Computed values

compound; symmetry; case; method; result
KNaGeF6; F-43m, no. 216; -; SCAN; E_form -2.95 eV/atom
V6GaGe; Pm-3, no. 200; +2% biaxial strain in the (001) plane; DFT-PBE; magnetization M 0.00 Bohr magnetons per atom